H transfer from N$_{2}$H$_{4}$* to Me-amd* to form HMe-amd* and NH$_{2}$NH* on Ir(111), HMe-amd: N,N'-dimethylacetamidine, Me-amd: N,N'-dimethylacetamidinate
functional: RPBE//rev-vdW-DF2
remark: the barrier may be too low, as DFT didn't follow the whole path
ΔE‡ from the separately adsorbed reactants: 0.82 eV

a-Si$_{3}$N$_{4}$ with 4.3 NH$_{2}$/nm² and 4.3 NH/nm², reaction phenol → OPh* + H* (by O-H scission, opening one of the surface's Si-N bonds), 1.16 nm² supercell
functional: r²SCAN+rVV10
remark: its edge-sharing tetrahedra may be unusually reactive; one patch of a glass that a learned potential made; the slab has a lower form
d(H–N) of the new bond in the product: 1.01 Å
d(O–Si) of the new bond in the product: 1.69 Å

solid Zr(C16H20)(BH4)2 (C16H20 has SMILES CC(C)(c1ccc[cH-]1)C(C)(C)c1ccc[cH-]1), P$\bar{1}$ molecular crystal with 2 formula units in the primitive unit cell
functional: PBE0-D4//rev-vdW-DF2
remark: the same calculation in rev-vdW-DF2 missed its lab check on differences between like compounds
static energy of sublimation ΔE$_{sub}$, phonons and molecular vibrations excluded: 112.3 kJ/mol
ΔH$_{sub}$(298 K) estimated as ΔE$_{static}$ − 2RT: 107.4 kJ/mol
D4 dispersion contribution to the static sublimation energy: 103.9 kJ/mol

diamond-cubic germanium, substitutional Co impurity, global-minimum configuration found for each charge state
functional: HSEsol
trap level E$_{t}$ − E$_{v}$ (0/-1): 0.11 eV
∂(ε(0/-1) − E$_{VBM}$)/∂P: 7 meV/GPa
linear pressure coefficient of E$_{CBM}$ − ε(0/-1): 42 meV/GPa
measured: Ge (Fd-3m): defect level above the valence band = 0.2 eV (for Co, acceptor)

AlN(0001), with NH2 on three in four of the top Al atoms and NH3 on the rest, Hf(NO3)4 adsorbed, 1.00 nm² cell
functional: r²SCAN+rVV10
remark: the adsorbed molecule has a nearly broken bond; the polar slab has an unscreened field
shortest Hf–N distance between the molecule and the surface (Hf in the molecule, N in the surface): 2.34 Å
shortest O–H distance between the molecule and the surface (O in the molecule, H in the surface): 1.73 Å
maximum adsorption-induced Hf–O bond stretching in the molecule: 96 %
adsorbate net charge from Bader analysis: -0.34 e

gas-phase ligand exchange IrCp(CO)2 + AlH3 → IrH(CO)2 + AlH2Cp
functional: ωB97M-V on a saddle from the learned potential OrbMol-v2
remark: not checked against measurements; DFT didn't confirm this saddle
electronic energy of the transition state for step 2 of 2 on the singlet pathway relative to the separated reactants: -53.3 kJ/mol

first transition structure for scission of the Si-O bond of Si(OH)$_{3}$-OSiH$_{3}$, a molecular model of SiO$_{2}$, by the F⁻ ion in water, no further explicit waters, etchant at 1 mol/L, associative path; at this point: Si-F forms
functional: ωB97M-V/SMD//B3LYP-D4
WBI(Si–O_leaving): 0.67
partial charge on the central Si from IAO population analysis: 1.92 e
IAO charge on the leaving O: -1.03 e
Wiberg bond index of the forming Si–F bond: 0.17

cubic titanium nitride (TiN) in #225, free-standing (100) slab, 1.06 nm thick,, thickness 5 ML, temperature 300 K, current direction [011], resolved by atomic-sphere weights
functional: r²SCAN
ballistic conductance projected onto layer 1 from the top (Ti + N), normalized to the total: 18.7 %
ballistic conductance projected onto layer 2 from the top (Ti + N), normalized to the total: 21.7 %
ballistic conductance projected onto layer 3 from the top (Ti + N), normalized to the total: 19.2 %

amorphous InGaZnO4 (cooled at 270 K/ps), O atom (bonded to 2 In, 1 Ga and 1 Zn at 1.83 to 2.40 Å), defect-free, quenched sample 6
functional: LAK on r²SCAN geometries
remark: such values missed their lab check; a learned potential made the glass
C_Q(¹⁷O): 2.35 MHz

clean C54-TiSi$_{2}$(001) with adsorbed H$_{2}$S, coverage 0.64 per nm², reacted: split into SH (on Si and Ti) and H (on Si and Ti), 1 S-H bond opened
functional: r²SCAN+rVV10
remark: not checked against measurements; the thin slab distorts; the surface is metastable, as it has a lower form; other products may be lower
energy of reactive adsorption from the gas phase, negative for exothermic adsorption: -1.81 eV

a free-standing (001) film of 6 cation layers cut from θ (C2/m) Al2O3, indexed on a 11.8 × 2.9 × 5.6 Å cell, 2×1 cell, with 1 × (3 O replaced by 2 N) on each face per 34 Å² cell
functional: PBEsol on r²SCAN+rVV10 geometries
remark: not checked against measurements
surface energy σ (mean of both faces, relative to the crystal and free NH3 and H2O at 0 K): 4.22 J m⁻²
energy relative to the bulk α (corundum, R-3c) phase and free NH3 and H2O at 0 K: 845.1 meV per cation
energy of the crystal that it was cut from relative to the bulk α (corundum, R-3c) phase: 94.7 meV per cation
reaction energy per 3 O replaced by 2 N in the bare film, consuming NH$_{3}$ and releasing H$_{2}$O (negative if favorable): 3.986 eV
magnitude of the vacuum-level step across the film: 0.00 eV

amorphous HfO2, one Ne atom, at one cell's lowest site, centred 2.54 Å from the nearest atom of the undisturbed glass, closest contact Ne to O 2.60 Å, at rest
functional: r²SCAN+rVV10
remark: a learned potential made the glass
QTAIM charge of Ne: -0.04 e
max. atomic displ. (host atoms): 0.07 Å
glass strain energy: 0.02 eV

Me2AlCl adsorbed on the Si(100)-(2×1) surface with each dimer atom capped by one Cl, non-dissociative adsorption, θ = 0.85 nm⁻²
functional: HSE06-D3//r²SCAN+rVV10
remark: not checked against measurements; counts from the monomer, though the vapour can be largely dimers; at best metastable, as a reacted form is lower in r2SCAN+rVV10
adsorption energy (negative if bound): -0.46 eV

aqueous cleavage of the Ge-Ge bond of Ge(OGeH3)3-GeH3 (a cluster model of germanium under its native oxide) by water, extra explicit H2O: 3, medium: pure water, mechanism: associative
functional: ωB97M-V/C-PCM//B3LYP-D4
remark: this method missed its lab check; in ωB97M-V/SMD it lies below a neighboring minimum, so is no barrier from that side
Gibbs free energy of the first transition state (Ge-O bond formation and 2 H transfers) relative to the separated reactants at 25 °C: 89.5 kJ/mol

(2×2)-O/Ru(0001) (0.25 ML, hcp hollow), Ti atom (in Cl3Ti; bonded to 3 Cl, and to 2 O and Ru of the surface) of the adsorbed product of the step TiCl4 → TiCl3* + Cl*, coverage = 0.99/nm2
functional: PBEsol ΔSCF on r²SCAN+rVV10 geometries
remark: its lab check passed, but had no case like this; its calibration, in a metal, may not carry over; the product may have lower forms; less sure for a transition metal in a compound
Ti 2p3/2 binding energy (referenced to the Fermi level, calibrated to one measured line): 455.38 eV

beta-gallium oxide in #12, substitutional Al impurity at the Ga site, tet. Ga position, uncharged, defect conc. 1E20 cm-3, directional avg.
functional: HSE06 (partly with r²SCAN force constants) + T-matrix and Boltzmann transport
remark: the same calculation in r2SCAN missed its lab check
lattice contribution to the thermal conductivity at 200 K: 25.8 W/m-K
lattice contribution to the thermal conductivity at 400 K: 11.3 W/m-K
lattice contribution to the thermal conductivity at 600 K: 7.40 W/m-K

H diffusion into the Al-terminated Al$_{3}$Ti(110) surface, starting at the energetically preferred surface site and ending at the preferred site in the first 2.15 Å below the surface, 1.4 H atoms/nm²
functional: rev-vdW-DF2
remark: not checked against measurements
overall activation energy (no ZPE): 0.50 eV
zero-point energy (ZPE) contribution to the activation barrier: -0.01 eV
frequency factor at 300 °C: 8.9e+12 s⁻¹

TiN(111), with a full layer of F in the places of the next N versus amorphous SiO2 with 4.1 OH per nm², initial uptake of tricarbonyl(trimethylenemethane)ruthenium with no inhibitor, precursor pressure at the surface 10 Pa
functional: transition-state theory on r²SCAN+rVV10 (no better than guessing on published processes)
remark: this method missed its lab check on sticking probabilities; first steps on ideal surfaces, not a film's selectivity; one patch of a glass that a learned potential made; the reference surface relaxed to a lower form; the slab has a lower form; this approach missed its lab check on selectivity; uptake on F-covered TiN may be too high
log10 of the uptake rate on F-covered TiN over that on SiO2 (150 °C): -14.0

gas-phase reaction MoO$_{2}$Cl$_{2}$ + SiH$_{3}$N(CH$_{3}$)$_{2}$ → MoO$_{2}$(N(CH$_{3}$)$_{2}$)Cl + SiH$_{3}$Cl
functional: ωB97X-D3(BJ)
S(products) − S(reactants) at 298 K and 1 bar: -10.6 J/(mol K)
reaction zero-point energy change ΔE$_{ZPE}$: -0.3 kJ/mol

methylated amorphous SiO2 (a model of SiOCH), with 2.8 Si-CH3 and 1.4 OH per nm², reaction O-H* + Ru(tmm)(CO)3 → O-Ru(CO)3(tmm·H)* (Ru(tmm)(CO)3 = tricarbonyl(trimethylenemethane)ruthenium) at a full inhibitor layer of butylphosphonic acid (bound by BuPO3H2 + OH* → PC4H10O3* + H2O; 0.7 per nm²), 1.45 nm² cell
functional: ωB97M-V//r²SCAN+rVV10
remark: not checked against measurements; one patch of a glass that a learned potential made; the slab may have a lower form
apparent barrier (transition state vs. separated reactants): 1.08 eV
transition-state energy relative to the adsorbed state: 1.73 eV
ΔE‡ shift of the TS level by the inhibitor (inhibited − uninhibited, best site on each): 0.45 eV
reaction energy from the separated reactants to the adsorbed products: -0.22 eV

gas-phase dissociative ionization e⁻ + SiMe2(OEt)2 → SiMe(OEt)2⁺ + CH3 + 2 e⁻
functional: r²SCAN-D4//ωB97X-D3(BJ)
remark: not checked against measurements
thermodynamic energy threshold E$_{thr}$ at 0 K: 9.59 eV

InF$_{3}$(01$\bar{1}$2) slab, reaction In* + F* + Ga(NMe2)3(g) → In(NMe2)* + GaF(NMe2)2(g) at a top In atom (originally bonded to 6 F), 1.17 nm² surface cell
functional: RPBE//r²SCAN+rVV10
remark: not checked against measurements
energy change on ligand uptake: -0.10 eV

H interstitial in 2:1:2 (In:Ga:Zn) amorphous In-Ga-Zn oxide, Fermi level at the conduction band edge, relative to ½H$_{2}$
functional: HSE06
remark: a learned potential made the glass; the activation energy is too high, to judge by measurements
standard deviation over samples of the minimum E$_{form}$ plus long-range migration barrier, charge state +1: 0.13 eV

otherwise clean GaAs(111)A-2×2, reaction AsH3(g) + CH3* → AsH2* + CH4(g) (exchange with a surface group; the molecule's H atom bonds to the surface group's C atom, and the rest of the molecule stays on the surface) at a surface Ga atom, a neighbouring As bears H, 1.66 nm² cell
functional: r²SCAN+rVV10
remark: not checked against measurements
precursor-state adsorption energy before reaction (negative = bound): -0.51 eV
ΔE$_{rxn}$ from the separated reactants to the separated products: -0.94 eV
energy change from separated reactants to products still adsorbed on the surface: -1.11 eV
energy cost of desorbing the gaseous product from the surface: 0.17 eV

BHF(a) → BH(a) + F(a) on the Rh(211) facet
functional: harmonic transition-state theory on RPBE//rev-vdW-DF2
remark: a lower path, on which other bonds change too, may exist
200 °C forward rate constant, log10(k/s⁻¹): 1.5
300 °C forward rate constant, log10(k/s⁻¹): 3.4
400 °C forward rate constant, log10(k/s⁻¹): 4.7
log10 of the reverse rate constant in s⁻¹ at 300 °C, per site at unit coverages: 1.8

SrF$_{2}$(111) slab, top Sr atom (originally bonded to 7 F) carrying 1 C2H5 (the surface has 1 F fewer), 1.29 nm² surface cell
functional: r²SCAN+rVV10
Bader charge on Sr: 1.70 e
net Bader charge of all ligands: -0.79 e
outward atomic displacement of Sr: 0.00 Å
d$_{min}$(Sr–surface): 2.48 Å
number of surface bonds retained by the Sr atom: 6

perovskite-phase CaTiO$_{3}$ with 2 aluminum substituted for titanium and 1 oxygen vacancy for every 8 formula units, lowest-energy configuration found, zero stress, space group P1, pseudocubic axes with a ≤ b ≤ c
functional: PBEsol on r²SCAN+rVV10 geometries
remark: this method missed its lab check
aa component of the electronic dielectric tensor: 5.49
ε$_{∞}$ (E ∥ b): 5.52
clamped-ion dielectric constant in the c direction: 5.62

vanadium on W's site in free-standing monolayer WS2 (2H) under 2% biaxial compression
functional: rev-vdW-DF2
remark: not checked against measurements
neutral-defect formation energy versus bcc V and bcc W: 0.01 eV

CuAu-ordered Ga$_{0.5}$Al$_{0.5}$As, substitutional B impurity at the As site, atomically ordered alloy, each species in equilibrium with its pure elemental phase
functional: HSE06
remark: not checked against measurements
defect formation energy at mid-gap: 2.83 eV
preferred defect charge q with the electron chemical potential at mid-gap: -2 e
formation energy E$_{f}$ of the defect with charge 0 for a Fermi level at the top of the valence band: 3.84 eV
formation energy E$_{f}$ of the defect with charge -1 for a Fermi level at the top of the valence band: 4.12 eV
formation energy E$_{f}$ of the defect with charge -2 for a Fermi level at the top of the valence band: 4.67 eV

F at the Σ11 (113)[1-10] symmetric tilt grain boundary in bcc Mo, interstitial, 1.01 solute atoms per nm²
functional: r²SCAN
minimum F-Mo distance: 2.16 Å
QTAIM (Bader) atomic charge of the F solute: -0.82 e
increase in normal expansion over the pure, solute-free grain boundary: 0.06 Å

oxygen vacancy in amorphous In–Ga–Zn–O (In:Ga:Zn = 1:4:1), model 1 (174 atoms/cell)
functional: HSE06 + transition-state theory with r²SCAN prefactors
remark: a learned potential made the glass; not checked against measurements; corrected for the glass's own relaxation; a lower path may be missing
log10 D$_{eff}$ [cm²/s] (T = 100 °C, E$_{F}$ = CBM, trapping at q = 0): -33.2
log10 D$_{eff}$ [cm²/s] (T = 200 °C, E$_{F}$ = CBM, trapping at q = 0): -26.8
log10 D$_{eff}$ [cm²/s] (T = 300 °C, E$_{F}$ = CBM, trapping at q = 0): -22.6
log10 D$_{eff}$ [cm²/s] (T = 400 °C, E$_{F}$ = CBM, trapping at q = 0): -19.7

antimony substituted for one aluminum atom 2.7 Å beneath the aluminum-terminated (110) surface of gamma TiAl, planes indexed using the cell with four atoms
functional: rev-vdW-DF2
remark: this method missed its lab check on pure metals
formation energy of substitutional Sb at the Al site relative to SbH$_{3}$(g) − 3/2 H$_{2}$(g) and Al(s): -1.17 eV
impurity segregation energy, E(this site) − E(same site type 5.5 Å deep): 0.02 eV